Calculated properties

## Cu4AsTe3 (Cmm2)
DFT (r2SCAN) results
formation energy ΔEcp relative to the most competing phases: 68 meV per atom
total DOS at the Fermi energy: 0.32 per eV per atom